Computed values

Eliashberg theory (on r2SCAN's linear response, with PBEsol's spin-orbit correction) run on orthorhombic AgSn₃Se₄ in Cmmm, No. 65 finished: Sommerfeld constant from r2SCAN with any spin-orbit coupling correction included = 15.77 mJ/(mol K²), anisotropic Migdal–Eliashberg critical temperature Tc (r²SCAN, SOC-corrected where applicable) = 6.5 K, EPC constant λ (r2SCAN, SOC-corrected where applicable) = 1.07, Tc from the isotropic Eliashberg equations using r2SCAN with any SOC correction applied = 6.2 K, r2SCAN Fermi-surface spread of the superconducting gap Δk, including any spin-orbit correction = 37 %, clean-limit λL (r2SCAN, SOC-corrected where applicable) = 80 nm
Eliashberg theory (on r2SCAN's linear response, with PBEsol's spin-orbit correction) run on cubic Ta₂WRu in Fm3̄m, No. 225 finished: Sommerfeld constant from r2SCAN with any spin-orbit coupling correction included = 2.14 mJ/(mol K²), anisotropic Migdal–Eliashberg critical temperature Tc (r²SCAN, SOC-corrected where applicable) = 0.0 K, EPC constant λ (r2SCAN, SOC-corrected where applicable) = 0.11, Tc from the isotropic Eliashberg equations using r2SCAN with any SOC correction applied = 0.0 K, twice the first moment of the Eliashberg function α²F(ω) = 48.3 meV², logarithmic moment ω_log of the Eliashberg spectral function at the r2SCAN level, after any spin-orbit correction = 18.8 meV
Eliashberg theory (on r2SCAN's linear response, with PBEsol's spin-orbit correction) run on hexagonal Ta₂V₃Ge in P6₃/mmc, No. 194 finished: Sommerfeld constant from r2SCAN with any spin-orbit coupling correction included = 30.53 mJ/(mol K²), anisotropic Migdal–Eliashberg critical temperature Tc (r²SCAN, SOC-corrected where applicable) = 12.1 K, EPC constant λ = 0.99, Tc from the isotropic Eliashberg equations using r2SCAN with any SOC correction applied = 12.1 K, r2SCAN Fermi-surface spread of the superconducting gap Δk, including any spin-orbit correction = 27 %, clean-limit λL (r2SCAN, SOC-corrected where applicable) = 95 nm
r2SCAN with the coupling to phonons run on ZrZn2In in P4/mmm finished: Sommerfeld constant from r2SCAN with any spin-orbit coupling correction included = 3.87 mJ/(mol K²)
r2SCAN with the coupling to phonons run on tetragonal Ti₂SiAs₃ in P4̄m2, No. 115 finished: Sommerfeld constant from r2SCAN with any spin-orbit coupling correction included = 5.74 mJ/(mol K²)
Eliashberg theory (on r2SCAN's linear response, with PBEsol's spin-orbit correction) run on orthorhombic LiY₂Sn₆ in Cmmm, No. 65 finished: Sommerfeld constant from r2SCAN with any spin-orbit coupling correction included = 7.16 mJ/(mol K²), anisotropic Migdal–Eliashberg critical temperature Tc (r²SCAN, SOC-corrected where applicable) = 0.2 K, EPC constant λ = 0.38, Tc from the isotropic Eliashberg equations using r2SCAN with any SOC correction applied = 0.0 K, λ⟨ω²⟩ (r2SCAN, with any SOC correction) = 66 meV², logarithmic moment ω_log of the Eliashberg spectral function at the r2SCAN level, after any spin-orbit correction = 10.8 meV
r2SCAN with the coupling to phonons run on BaRu2Ge2 in Fddd finished: Sommerfeld constant from r2SCAN with any spin-orbit coupling correction included = 4.70 mJ/(mol K²)
r2SCAN with the coupling to phonons run on tetragonal BaLa₄Ag₅ in P4/mmm, No. 123 finished: Sommerfeld constant from r2SCAN with any spin-orbit coupling correction included = 30.06 mJ/(mol K²)
Eliashberg theory (on r2SCAN's linear response, with PBEsol's spin-orbit correction) run on PtAu3 in R-3m finished: Sommerfeld constant from r2SCAN with any spin-orbit coupling correction included = 4.48 mJ/(mol K²), anisotropic Migdal–Eliashberg critical temperature Tc (r²SCAN, SOC-corrected where applicable) = 0.0 K, EPC constant λ = 0.22, Tc from the isotropic Eliashberg equations using r2SCAN with any SOC correction applied = 0.0 K, λ⟨ω²⟩ (r2SCAN, with any SOC correction) = 27 meV², logarithmic average phonon frequency ω_log = 9.5 meV
r2SCAN with the coupling to phonons run on tetragonal Nb₃Se₂ in I4/mmm, No. 139 finished: Sommerfeld constant from r2SCAN with any spin-orbit coupling correction included = 5.45 mJ/(mol K²)
r2SCAN with the coupling to phonons run on rhombohedral CaTiAs₂ in R3̄m, No. 166 finished: Sommerfeld constant from r2SCAN with any spin-orbit coupling correction included = 2.32 mJ/(mol K²)
r2SCAN with the coupling to phonons run on tetragonal CaTi₄Rh₅ in P4/mmm, No. 123 finished: Sommerfeld constant from r2SCAN with any spin-orbit coupling correction included = 39.05 mJ/(mol K²)
r2SCAN with the coupling to phonons run on Zr2TiN in Immm finished: Sommerfeld constant from r2SCAN with any spin-orbit coupling correction included = 7.53 mJ/(mol K²)
r2SCAN with the coupling to phonons run on trigonal Ti₄NbGe₃ in P3̄1m, No. 162, spin-orbit: if heavy finished: Sommerfeld constant from r2SCAN with any spin-orbit coupling correction included = 17.82 mJ/(mol K²)
Eliashberg theory (on r2SCAN's linear response, with PBEsol's spin-orbit correction) run on tetragonal Zr₂ZnSb₃ in P4̄m2, No. 115 finished: Sommerfeld constant from r2SCAN with any spin-orbit coupling correction included = 9.37 mJ/(mol K²), anisotropic Migdal–Eliashberg critical temperature Tc (r²SCAN, SOC-corrected where applicable) = 0.8 K, EPC constant λ = 0.48, superconducting critical temperature Tc from the isotropic Eliashberg equations = 0.8 K, clean-limit λL (r2SCAN, SOC-corrected where applicable) = 66 nm, ξ_clean (r²SCAN, incl. spin-orbit coupling correction, if any) = 593 nm
r2SCAN with the coupling to phonons run on monoclinic Sr₂ZnAl₃ in Cm, No. 8 finished: Sommerfeld constant from r2SCAN with any spin-orbit coupling correction included = 6.45 mJ/(mol K²)
Eliashberg theory (on r2SCAN's linear response, with PBEsol's spin-orbit correction) run on rhombohedral Sn₃Te₄ in R3̄m, No. 166 finished: Sommerfeld constant from r2SCAN with any spin-orbit coupling correction included = 17.19 mJ/(mol K²), anisotropic Migdal–Eliashberg critical temperature Tc (r²SCAN, SOC-corrected where applicable) = 3.3 K, EPC constant λ = 0.86, Tc from the isotropic Eliashberg equations using r2SCAN with any SOC correction applied = 3.1 K, r2SCAN Fermi-surface spread of the superconducting gap Δk, including any spin-orbit correction = 37 %, clean-limit λL (r2SCAN, SOC-corrected where applicable) = 96 nm
r2SCAN with the coupling to phonons run on monoclinic Ti₃ON in C2/m, No. 12, spin-orbit: if heavy finished: Sommerfeld constant from r2SCAN with any spin-orbit coupling correction included = 10.57 mJ/(mol K²)
r2SCAN with the coupling to phonons run on orthorhombic CaAg₂ in Imma, No. 74 finished: Sommerfeld constant from r2SCAN with any spin-orbit coupling correction included = 2.89 mJ/(mol K²)
Eliashberg theory (on r2SCAN's linear response, with PBEsol's spin-orbit correction) run on orthorhombic HfZr₂N in Cmc2₁, No. 36 finished: Sommerfeld constant from r2SCAN with any spin-orbit coupling correction included = 7.16 mJ/(mol K²), anisotropic Migdal–Eliashberg critical temperature Tc (r²SCAN, SOC-corrected where applicable) = 0.0 K, EPC constant λ = 0.31, superconducting critical temperature Tc from the isotropic Eliashberg equations = 0.0 K, λ⟨ω²⟩ (r2SCAN, with any SOC correction) = 228 meV², logarithmic moment ω_log of the Eliashberg spectral function at the r2SCAN level, after any spin-orbit correction = 22.0 meV
Eliashberg theory (on r2SCAN's linear response, with PBEsol's spin-orbit correction) run on tetragonal YZrPt₆ in P4/mmm, No. 123 finished: Sommerfeld constant from r2SCAN with any spin-orbit coupling correction included = 9.97 mJ/(mol K²), anisotropic Migdal–Eliashberg critical temperature Tc (r²SCAN, SOC-corrected where applicable) = 0.0 K, EPC constant λ = 0.18, superconducting critical temperature Tc from the isotropic Eliashberg equations = 0.0 K, λ⟨ω²⟩ (r2SCAN, with any SOC correction) = 36 meV², logarithmic moment ω_log of the Eliashberg spectral function at the r2SCAN level, after any spin-orbit correction = 12.1 meV
r2SCAN with the coupling to phonons run on KNa2 in P63/mmc finished: Sommerfeld constant from r2SCAN with any spin-orbit coupling correction included = 4.57 mJ/(mol K²)
r2SCAN with the coupling to phonons run on orthorhombic MgPd₂ in Pnma, No. 62 finished: Sommerfeld constant from r2SCAN with any spin-orbit coupling correction included = 1.55 mJ/(mol K²)
r2SCAN with the coupling to phonons run on tetragonal Al₅Si in P4/mmm, No. 123, spin-orbit: if heavy finished: Sommerfeld constant from r2SCAN with any spin-orbit coupling correction included = 9.00 mJ/(mol K²)